Relaxed structures from a DFT study of the Zn vacancy at the Zn core of the 30° Shockley partial in ZnSe (F-43m)

They can include metastable forms and reference structures, such as a clean host or a free molecule. Learned potentials proposed many of the starting structures, and made any amorphous part.

The defect in the perfect supercell (Se288Zn287, charge +2, net moment 1 μB), relaxed in r2SCAN:
575
Lattice="20.8208 -19.63 0 20.8208 19.63 0 0 0 16.0279" pbc="T T T"
Se 23.129 -13.907 0.001
Zn 25.443 -13.092 0.006
Se 18.506 -10.634 -0.001
Se 25.437 -10.638 0.009
Zn 20.819 -9.814 0.003
Zn 27.749 -9.821 0.012
Se 20.821 -7.36 0.004
Se 27.752 -7.369 0.017
Zn 16.194 -6.542 0.001
Zn 23.134 -6.541 0.007
Se 16.195 -4.088 0.002
Se 23.137 -4.087 0.001
Zn 11.569 -3.272 -0.001
Zn 18.507 -3.268 0.003
Se 11.569 -0.819 0.002
Se 18.507 -0.814 0.005
Zn 6.945 -0.002 -0.001
Zn 13.881 0 0.004
Zn 20.82 0.004 0.002
Se 6.94 2.451 0.003
Se 13.88 2.455 0.007
Se 20.819 2.459 0.005
Zn 9.254 3.265 0.007
Zn 16.195 3.265 0.012
Zn 23.132 3.276 -0.001
Se 9.251 5.718 0.012
Se 16.198 5.721 0.028
Se 23.131 5.73 0.001
Zn 11.562 6.539 0.018
Zn 18.507 6.558 0.006
Se 11.559 8.983 0.024
Se 18.494 9.014 0.002
Zn 20.812 9.822 0.001
Zn 16.102 13.047 0.016
Zn 13.84 9.899 0.082
Zn 32.139 -3.164 0.403
Zn 35.892 -3.263 1.944
Zn 19.666 -16.357 1.998
Se 19.663 -13.904 2
Se 26.601 -13.907 2.009
Zn 15.039 -13.087 1.996
Zn 21.976 -13.087 2.005
Se 15.038 -10.634 1.999
Se 21.973 -10.633 2.007
Se 28.91 -10.637 2.016
Zn 10.41 -9.815 1.996
Zn 17.351 -9.813 2.003
Zn 24.286 -9.815 2.013
Se 10.409 -7.361 1.999
Se 17.352 -7.36 2.005
Se 24.287 -7.362 2.013
Se 31.225 -7.37 2.03
Zn 26.603 -6.551 2.019
Zn 33.577 -6.649 1.975
Zn 12.723 -6.543 2.001
Zn 19.665 -6.54 2.008
Se 5.787 -4.092 1.997
Se 12.726 -4.089 2.003
Se 19.665 -4.086 2.006
Se 26.585 -4.095 2.007
Se 33.583 -4.145 2.005
Zn 8.101 -3.274 2
Zn 15.039 -3.27 2.005
Zn 21.978 -3.268 2.004
Zn 28.884 -3.282 2.006
Se 1.156 -0.817 1.992
Se 8.099 -0.82 2.003
Se 15.038 -0.816 2.007
Se 21.977 -0.814 2.006
Se 28.921 -0.826 1.99
Se 35.867 -0.818 1.992
Zn 3.471 -0.001 1.998
Zn 10.412 -0.004 2.006
Zn 17.352 0.002 2.01
Zn 24.289 0.004 2.001
Zn 31.225 0.015 1.994
Zn 38.185 0.004 1.99
Se 10.41 2.45 2.01
Se 3.469 2.453 2.001
Se 17.351 2.456 2.016
Se 24.29 2.457 2.002
Se 31.234 2.456 1.986
Se 38.173 2.455 1.993
Zn 5.783 3.269 2.005
Zn 12.722 3.266 2.012
Zn 19.663 3.279 2.008
Zn 26.602 3.275 1.995
Zn 33.553 3.267 1.986
Se 12.72 5.718 2.018
Se 19.66 5.735 2.011
Se 26.603 5.728 1.998
Se 33.547 5.72 1.991
Zn 8.093 6.541 2.013
Zn 15.028 6.542 2.025
Zn 21.975 6.548 2.005
Zn 28.917 6.545 1.99
Se 15.032 8.99 2.035
Se 21.97 9.003 2.004
Se 28.916 8.998 1.996
Zn 10.405 9.81 2.02
Zn 17.338 9.822 2.014
Zn 24.287 9.816 1.999
Se 17.338 12.27 2.004
Se 24.283 12.27 1.996
Zn 19.653 13.09 1.994
Zn 26.601 13.084 1.997
Se 19.66 15.542 1.977
Zn 21.976 16.36 1.988
Se 20.823 -17.174 4.001
Zn 23.137 -16.357 4.005
Se 16.196 -13.902 4
Se 23.134 -13.903 4.008
Zn 18.509 -13.083 4.004
Zn 25.447 -13.086 4.011
Se 11.568 -10.631 3.999
Se 18.508 -10.63 4.007
Se 25.445 -10.632 4.015
Zn 13.882 -9.812 4.002
Zn 20.821 -9.812 4.011
Zn 27.758 -9.815 4.018
Se 13.882 -7.359 4.005
Se 20.822 -7.358 4.012
Se 27.762 -7.361 4.023
Zn 9.251 -6.546 4.003
Zn 16.195 -6.54 4.008
Zn 23.135 -6.541 4.017
Zn 30.077 -6.547 4.024
Se 9.257 -4.092 4.003
Se 16.197 -4.086 4.009
Se 23.129 -4.087 4.012
Se 30.076 -4.089 3.994
Se 37.019 -4.09 3.964
Zn 4.63 -3.271 3.997
Zn 11.57 -3.273 4.006
Zn 18.51 -3.268 4.011
Zn 25.438 -3.267 4.012
Zn 32.395 -3.28 3.988
Se 4.629 -0.818 4
Se 11.569 -0.819 4.01
Se 18.509 -0.814 4.013
Se 25.448 -0.814 4.004
Se 32.391 -0.823 3.981
Se 39.334 -0.817 3.993
Zn 0.006 0.003 3.998
Zn 6.943 -0.001 4.005
Zn 13.882 -0.001 4.011
Zn 20.822 0.006 4.011
Zn 27.76 0.003 3.996
Zn 34.703 0.006 3.991
Se 6.94 2.453 4.008
Se 13.88 2.453 4.016
Se 20.82 2.462 4.013
Se 27.762 2.456 3.996
Se 34.704 2.457 3.992
Zn 9.253 3.27 4.012
Zn 16.191 3.274 4.018
Zn 23.135 3.276 4.008
Zn 30.071 3.283 3.989
Zn 37.02 3.276 3.997
Se 9.251 5.724 4.016
Se 16.19 5.73 4.028
Se 23.132 5.731 4.009
Se 30.075 5.732 3.994
Zn 11.563 6.542 4.019
Zn 18.503 6.549 4.016
Zn 25.448 6.545 4.004
Zn 32.391 6.546 3.994
Se 11.567 8.994 4.026
Se 18.498 9.003 4.019
Se 25.443 8.999 4.004
Zn 13.882 9.815 4.035
Zn 20.814 9.82 4.007
Zn 27.76 9.813 4.002
Se 20.809 12.273 4.002
Se 27.756 12.267 4.002
Zn 16.188 13.083 4.006
Zn 23.128 13.089 3.999
Se 23.136 15.541 3.99
Zn 18.512 16.36 3.982
Se 13.877 12.265 4.053
Zn 19.67 -16.352 6.004
Se 19.667 -13.899 6.007
Se 26.605 -13.902 6.015
Zn 15.041 -13.078 6.002
Zn 21.981 -13.082 6.011
Se 15.04 -10.626 6.006
Se 21.98 -10.628 6.014
Se 28.915 -10.63 6.022
Zn 10.411 -9.816 6.005
Zn 17.353 -9.809 6.01
Zn 24.293 -9.811 6.019
Zn 31.224 -9.809 6.016
Se 10.41 -7.362 6.006
Se 17.354 -7.356 6.012
Se 24.296 -7.357 6.021
Se 31.232 -7.356 6.035
Zn 12.724 -6.543 6.008
Zn 19.667 -6.538 6.016
Zn 26.61 -6.54 6.026
Se 5.789 -4.091 5.999
Se 12.726 -4.089 6.011
Se 19.667 -4.084 6.016
Se 26.602 -4.086 6.01
Se 33.56 -4.089 5.966
Zn 8.102 -3.272 6.005
Zn 15.039 -3.27 6.013
Zn 21.979 -3.266 6.018
Zn 28.91 -3.266 5.996
Zn 35.872 -3.26 5.964
Se 1.164 -0.814 6
Se 8.1 -0.818 6.008
Se 15.039 -0.815 6.016
Se 21.981 -0.812 6.014
Se 28.919 -0.813 5.997
Se 35.865 -0.809 5.988
Zn 3.478 0.003 6.005
Zn 10.413 0 6.012
Zn 17.351 0.003 6.016
Zn 24.295 0.004 6.011
Zn 31.222 0.029 5.974
Zn 38.18 0.009 5.994
Se 3.474 2.457 6.008
Se 10.411 2.455 6.016
Se 17.351 2.459 6.021
Se 24.294 2.458 6.01
Se 31.232 2.474 5.99
Se 38.177 2.461 6
Zn 5.787 3.274 6.011
Zn 12.723 3.271 6.018
Zn 19.663 3.279 6.017
Zn 26.609 3.272 6.006
Zn 33.548 3.286 5.992
Se 12.721 5.727 6.024
Se 19.659 5.736 6.022
Se 26.607 5.726 6.006
Se 33.547 5.736 5.999
Zn 8.097 6.546 6.017
Zn 21.975 6.549 6.012
Zn 28.922 6.541 6.006
Zn 15.029 6.551 6.027
Se 21.968 9.004 6.014
Se 28.918 8.995 6.005
Zn 17.346 9.826 6.021
Zn 24.286 9.817 6.007
Se 17.342 12.278 6.021
Se 24.279 12.271 6.007
Zn 19.66 13.093 6.008
Zn 26.598 13.085 6.005
Se 19.676 15.545 5.983
Zn 21.989 16.364 5.993
Zn 33.544 -6.545 6.057
Se 15.03 9.008 6.051
Zn 32.35 -3.202 7.889
Se 20.829 -17.168 8.007
Zn 23.142 -16.352 8.011
Se 16.199 -13.892 8.006
Se 23.139 -13.898 8.014
Zn 18.513 -13.077 8.009
Zn 25.452 -13.081 8.018
Se 11.568 -10.633 8.009
Se 18.512 -10.624 8.013
Se 25.453 -10.627 8.022
Zn 13.882 -9.813 8.011
Zn 20.825 -9.808 8.016
Zn 27.766 -9.807 8.028
Se 13.881 -7.359 8.013
Se 20.827 -7.355 8.02
Se 27.774 -7.353 8.03
Zn 9.252 -6.544 8.009
Zn 16.195 -6.54 8.015
Zn 23.14 -6.536 8.023
Zn 30.091 -6.535 8.045
Se 9.256 -4.09 8.01
Se 16.195 -4.086 8.017
Se 23.142 -4.083 8.02
Se 30.07 -4.078 7.996
Se 37.043 -4.077 7.957
Zn 4.642 -3.269 8.002
Zn 11.569 -3.271 8.013
Zn 18.508 -3.267 8.019
Zn 25.457 -3.267 8.021
Se 4.635 -0.815 8.008
Se 11.569 -0.817 8.015
Se 18.509 -0.813 8.02
Se 25.455 -0.814 8.015
Se 32.385 -0.767 7.974
Se 39.341 -0.806 7.996
Zn 0.014 0.01 8.004
Zn 6.947 0.003 8.012
Zn 13.881 0.003 8.019
Zn 20.822 0.005 8.017
Zn 27.77 0 8.01
Zn 34.707 0.027 7.982
Se 6.944 2.457 8.015
Se 13.88 2.459 8.023
Se 20.821 2.46 8.019
Se 27.767 2.453 8.01
Se 34.707 2.476 7.995
Zn 9.256 3.274 8.018
Zn 16.193 3.272 8.024
Zn 23.136 3.275 8.014
Zn 30.083 3.264 8.012
Zn 37.023 3.287 8
Se 9.253 5.73 8.023
Se 16.194 5.733 8.027
Se 23.133 5.73 8.015
Se 30.079 5.719 8.01
Zn 11.564 6.542 8.025
Zn 25.449 6.545 8.009
Zn 32.391 6.544 8.007
Zn 18.508 6.557 8.027
Se 11.558 9 8.025
Se 18.492 9.015 8.037
Se 25.445 8.999 8.009
Zn 13.845 9.849 8.027
Zn 20.814 9.824 8.018
Zn 27.761 9.814 8.008
Se 20.797 12.277 8.024
Se 27.757 12.268 8.008
Zn 16.19 13.102 8.021
Zn 23.121 13.088 8.012
Se 23.152 15.542 7.991
Zn 18.533 16.373 7.984
Se 13.869 12.298 8.103
Se 33.572 -3.968 9.839
Zn 35.902 -3.209 9.935
Zn 19.677 -16.342 10.008
Se 19.67 -13.891 10.014
Se 26.61 -13.896 10.022
Zn 15.04 -13.084 10.012
Zn 21.985 -13.078 10.017
Se 15.039 -10.631 10.015
Se 21.983 -10.624 10.021
Se 28.93 -10.616 10.032
Zn 10.411 -9.815 10.012
Zn 17.352 -9.811 10.017
Zn 24.297 -9.808 10.023
Zn 31.236 -9.768 10.007
Se 10.409 -7.362 10.013
Se 17.353 -7.358 10.019
Se 24.301 -7.355 10.028
Zn 12.723 -6.542 10.016
Zn 19.666 -6.538 10.021
Zn 26.617 -6.538 10.031
Se 5.789 -4.089 10.01
Se 12.725 -4.089 10.017
Se 19.667 -4.085 10.022
Se 26.622 -4.086 10.023
Zn 8.102 -3.271 10.014
Zn 15.037 -3.269 10.02
Zn 21.98 -3.267 10.021
Zn 28.943 -3.278 10.027
Se 1.171 -0.808 10.007
Se 8.101 -0.817 10.016
Se 15.038 -0.814 10.022
Se 21.979 -0.813 10.02
Se 28.929 -0.823 10.015
Se 35.875 -0.768 9.984
Zn 3.484 0.008 10.011
Zn 10.414 0.001 10.019
Zn 17.35 0.004 10.023
Zn 24.292 0.003 10.016
Zn 31.248 -0.026 10.021
Zn 38.195 0.029 9.995
Se 31.242 2.434 10.016
Se 3.478 2.462 10.015
Se 10.413 2.457 10.022
Se 17.35 2.461 10.027
Se 24.293 2.457 10.017
Se 38.183 2.477 10.004
Zn 5.791 3.279 10.018
Zn 12.724 3.275 10.026
Zn 19.664 3.276 10.022
Zn 26.606 3.274 10.011
Zn 33.549 3.271 10.006
Se 12.72 5.737 10.035
Se 19.663 5.732 10.026
Se 26.605 5.727 10.013
Se 33.547 5.724 10.011
Zn 15.04 6.533 10.024
Zn 21.978 6.548 10.019
Zn 28.92 6.542 10.011
Zn 8.1 6.558 10.023
Se 15.035 9.024 10.034
Se 21.974 9.002 10.017
Se 28.918 8.995 10.012
Zn 24.29 9.818 10.013
Se 24.284 12.271 10.012
Zn 19.631 13.097 10.03
Zn 26.601 13.088 10.011
Se 19.71 15.549 9.973
Zn 22.017 16.368 9.993
Se 31.262 -7.322 10.055
Zn 33.547 -6.378 10.073
Zn 17.369 9.851 10.052
Se 17.289 12.301 10.068
Se 37.158 -3.969 11.899
Zn 32.481 -3.358 11.912
Se 20.834 -17.152 12.015
Zn 23.149 -16.345 12.019
Se 16.195 -13.906 12.016
Se 23.14 -13.893 12.022
Zn 18.508 -13.084 12.018
Zn 25.454 -13.081 12.025
Se 11.568 -10.635 12.016
Se 18.508 -10.63 12.021
Se 25.452 -10.627 12.029
Zn 13.88 -9.814 12.018
Zn 20.822 -9.811 12.023
Zn 27.766 -9.807 12.038
Se 13.88 -7.361 12.019
Se 20.824 -7.358 12.025
Se 27.772 -7.358 12.036
Zn 9.252 -6.544 12.016
Zn 16.193 -6.541 12.022
Zn 23.137 -6.539 12.027
Se 9.256 -4.09 12.018
Se 16.195 -4.087 12.023
Se 23.139 -4.086 12.025
Se 30.127 -4.107 12.013
Zn 4.637 -3.269 12.014
Zn 11.569 -3.271 12.02
Zn 18.507 -3.268 12.024
Zn 25.454 -3.272 12.022
Se 32.416 -0.891 12.022
Se 4.632 -0.816 12.016
Se 11.569 -0.816 12.023
Se 18.508 -0.814 12.025
Se 25.448 -0.817 12.019
Se 39.361 -0.768 12.002
Zn 0.034 0.032 12.011
Zn 6.946 0 12.019
Zn 13.881 0.002 12.025
Zn 20.821 0.004 12.023
Zn 27.758 0.003 12.005
Zn 34.708 -0.007 12.002
Se 34.705 2.443 12.009
Se 6.94 2.454 12.023
Se 13.881 2.458 12.029
Se 20.82 2.459 12.025
Se 27.763 2.455 12.014
Zn 9.253 3.264 12.026
Zn 16.192 3.276 12.03
Zn 23.134 3.275 12.019
Zn 30.079 3.266 12.01
Zn 37.018 3.271 12.011
Se 9.237 5.72 12.031
Se 16.189 5.737 12.039
Se 23.133 5.729 12.022
Se 30.077 5.719 12.014
Zn 11.538 6.528 12.038
Zn 18.508 6.544 12.03
Zn 25.448 6.546 12.016
Zn 32.39 6.542 12.014
Se 18.511 9.002 12.034
Se 25.445 8.999 12.017
Zn 20.828 9.824 12.023
Zn 27.76 9.815 12.014
Se 20.808 12.276 12.02
Se 27.758 12.269 12.014
Zn 23.127 13.092 12.014
Zn 16.149 13.251 12.044
Se 23.144 15.545 12.01
Zn 18.641 16.427 11.98
Zn 30.111 -6.58 12.114
Se 11.498 9.004 12.056
Zn 13.848 9.31 12.09
Se 34.511 -6.661 12.354
Se 33.81 -4.666 13.567
Zn 35.909 -3.358 13.881
Zn 19.657 -16.365 14.019
Se 19.66 -13.909 14.022
Se 26.601 -13.905 14.031
Zn 15.037 -13.088 14.018
Zn 21.974 -13.088 14.025
Se 15.037 -10.635 14.021
Se 21.976 -10.633 14.027
Se 28.908 -10.64 14.042
Zn 10.41 -9.816 14.018
Zn 17.35 -9.813 14.024
Zn 24.29 -9.814 14.03
Se 10.409 -7.362 14.02
Se 17.351 -7.36 14.025
Se 24.293 -7.36 14.032
Zn 12.723 -6.543 14.022
Zn 19.664 -6.54 14.028
Zn 26.611 -6.549 14.034
Se 5.788 -4.09 14.018
Se 12.725 -4.089 14.024
Se 19.665 -4.086 14.027
Se 26.62 -4.092 14.021
Zn 8.101 -3.272 14.021
Zn 15.038 -3.27 14.026
Zn 21.977 -3.268 14.026
Zn 28.933 -3.264 13.976
Se 35.839 -0.892 13.996
Se 1.166 -0.812 14.016
Se 8.1 -0.818 14.024
Se 15.038 -0.816 14.028
Se 21.977 -0.814 14.027
Se 28.911 -0.819 14.014
Zn 3.48 0.003 14.021
Zn 10.414 0 14.026
Zn 17.35 0.003 14.028
Zn 24.29 0.003 14.021
Zn 31.217 -0.021 13.975
Zn 38.156 -0.027 14.008
Se 31.238 2.431 14.01
Se 38.163 2.433 14.014
Se 3.473 2.457 14.023
Se 10.412 2.454 14.03
Se 17.35 2.458 14.032
Se 24.29 2.457 14.023
Zn 5.787 3.271 14.028
Zn 12.724 3.273 14.032
Zn 19.663 3.276 14.03
Zn 26.602 3.274 14.016
Zn 33.548 3.265 14.009
Se 12.722 5.731 14.036
Se 19.662 5.731 14.033
Se 26.603 5.727 14.02
Se 33.545 5.717 14.016
Zn 8.093 6.541 14.042
Zn 21.977 6.548 14.025
Zn 28.918 6.542 14.015
Se 21.974 9.002 14.027
Se 28.917 8.996 14.018
Zn 24.289 9.818 14.02
Zn 17.365 9.86 14.016
Se 17.308 12.307 14.014
Se 24.285 12.271 14.017
Zn 19.636 13.094 14.016
Zn 26.601 13.087 14.018
Se 19.684 15.55 14.01
Zn 21.997 16.364 14.018
Zn 31.195 -9.729 14.102
Se 31.315 -7.345 14.059
Zn 15.045 6.528 14.065
Se 15.049 9.003 14.11
Se 20.817 -17.179 16.021
Zn 23.133 -16.361 16.025
Se 16.193 -13.911 16.02
Zn 18.506 -13.088 16.024
Se 11.567 -10.636 16.021
Zn 13.88 -9.815 16.024
Se 13.88 -7.361 16.026
Zn 30.104 -6.642 15.993
Zn 9.252 -6.544 16.023
Se 9.256 -4.091 16.024
Se 30.022 -4.143 16.013
Se 37.001 -4.111 15.966
Zn 4.635 -3.272 16.022
Zn 25.451 -3.271 16.018
Se 4.631 -0.818 16.025
Se 25.447 -0.818 16.025
Se 32.4 -0.828 15.994
Se 39.324 -0.825 16.011
Zn -0.001 -0.002 16.015
Zn 27.756 0.002 16.022
Zn 34.742 -0.022 16.007
Se 34.703 2.431 16.009
Se 27.76 2.453 16.02
Zn 30.073 3.267 16.007
Zn 37.015 3.266 16.015
Se 30.075 5.72 16.017
Zn 25.445 6.546 16.022
Zn 32.388 6.541 16.018
Se 25.445 8.999 16.024
Zn 27.759 9.815 16.021
Se 13.816 12.282 15.981
Se 20.806 12.276 16.017
Se 27.758 12.269 16.021
Zn 23.126 13.087 16.019
Se 23.142 15.541 16.021
Zn 18.491 16.35 16.001
